r²SCAN+SOC gives AgCu (space group R-3m) (on the lattice of PtCu) a density of states within about 0.2 eV of the Fermi level of 0.264 states/eV per atom and a mean Fermi velocity of 12.93 10⁵ m/s.
PBE0 gives strontium bismuth oxide (SrBi2O6) (space group P-31m) (pressurized to 9 GPa) a computed band gap of 3.7 eV. Experimentally, SrBi2O6 (P-31m) at ambient pressure has an optical gap of 2.0 eV (diffuse reflectance).
HSE06 gives BaInO8Rh3Sr (space group R3m) a computed band gap of 3.1 eV.
PBEsol gives Mg3La3Zn2Al (space group P-62m) (remark: without LO-TO splitting) a highest zone-center phonon frequency of 274 cm-1.
HISS+SOC predicts that C4GeHfTi2 (space group P3m1) has a computed band gap of 1.7 eV.
r²SCAN+D3(BJ) predicts that YVS4 (space group P-1) (at 2 GPa) (remark: without LO-TO splitting) has a highest zone-center phonon frequency of 548 cm-1.
PBEsol gives intermetallic Sr2Au (space group Fm-3m) (same cell size and shape as Sr2Ir) a density of states within about 0.2 eV of the Fermi level of 0.959 states/eV per atom and a mean Fermi velocity of 4.113 10⁵ m/s.
HSE06 gives Al2MgO4 spinel (space group Fd-3m) (biaxial ε∥ = -1%, (110) plane) a computed smallest direct gap of 7.291 eV.
Tersoff (force field) predicts that SiGe (space group R-3m) (+1.5% biaxial strain in the (0001) plane, other dimensions held) has an energy relative to the unstrained cell of 6.324 meV/atom and a mean in-plane stress, positive in tension of 3.077 GPa.
HSEsol gives intermetallic LiScPtSn (space group F-43m) (+3% (001) biaxial strain, out-of-plane dimension fixed) a computed band gap of 0.9 eV.
PBEsol gives B2GaP3 (space group P3m1) a volume of 14 Å³/atom.
PET-OMAD-S (machine-learned potential) gives ordered Na0.5Li0.5GaS2 (space group I-4) (remark: without LO-TO splitting) a highest zone-center phonon frequency of 357 cm-1.
PBEsol gives GeSi5 (space group Imm2) (+3% axial strain along [001] at fixed cross-section) a mean distance to the nearest neighbour of 2.380 Å, a shortest distance from Ge to its first shell of neighbours of 2.413 Å and a longest distance from Ge to its first shell of neighbours of 2.425 Å.
PBEsol gives scandium thallium indium selenide (Sc3Tl2InSe6) (space group C2/m) a formation energy of -1.2 eV/atom.
PBEsol+SOC predicts that cubic perovskite BaO3Si (space group Pm-3m) has a mean electron effective mass of 0.24 m_e.
r2SCAN predicts that GePbSi6 (space group R3m) has a lowest optical phonon at the zone centre (negative if imaginary) of 77.20 cm⁻¹, a mean lattice thermal conductivity at 300 K of 30.04 W/(m K), a lattice thermal conductivity across the c axis at 300 K of 29.20 W/(m K), a lattice thermal conductivity along the c axis at 300 K of 31.71 W/(m K) and a mean lattice thermal conductivity at 300 K with a single isotope of each element of 31.50 W/(m K).
PBEsol gives intermetallic CaIrGaMg (space group R3m) a formation energy of -0.3 eV/atom.
HSE03 predicts that HfNbO4 (space group I-4m2) (at 8 GPa) has a computed band gap of 0.0 eV.
HISS+SOC predicts that HfPdAgAl (space group F-43m) (at 5 GPa) has a computed band gap of 0.0 eV.
HSE12s predicts that lithium silver bismuth bromide (Li2AgBiBr6) (space group R3) (biaxial ε∥ = +3%, (0001) plane) has a computed smallest direct gap of 3.999 eV.
r2SCAN predicts that ordered Ta0.5Nb0.5As0.5Sb0.5 (space group Pmm2) has a density of 10.09 g/cm³, a mean distance to the nearest neighbour of 2.680 Å, a lattice constant a of 3.564 Å, a lattice constant b of 3.573 Å, a lattice constant c of 12.16 Å and a mean distance from the Sb site to its 6 nearest neighbours of 2.770 Å.
r2SCAN predicts that intermetallic Zr3RhNi2 (space group P4/mmm) has a density of 8.151 g/cm³, a mean distance to the nearest neighbour of 2.765 Å, a lattice constant a of 3.225 Å, a lattice constant c of 9.674 Å and a mean distance from the Zr site to its first shell of neighbours of 2.941 Å.
PBEsol predicts that TaWCN (space group P-6m2) has an elastic constant C33 of 843.9 GPa, an elastic constant C44 of 250.5 GPa, a Poisson's ratio (Hill average) of 0.227, a longitudinal speed of sound in a polycrystal of 6.733 km/s, a transverse speed of sound in a polycrystal of 4.003 km/s and an elastic Debye temperature of 602.0 K.
HSE06 predicts that cadmium zirconium oxide (Cd6ZrO8) (space group Fm-3m) has a computed band gap of 1.6 eV.